Formula; Functional; Remark; Standard deviation over samples of the transition level (+1/-1, between each charge's most stable site, counting only the hydride at -1) [eV]
interstitial H in non-crystalline InGaZnO4; HSE06 (relaxed in HSE06); "a learned potential made the glass; not checked against measurements; the RPA puts such levels lower in energy"; 0.08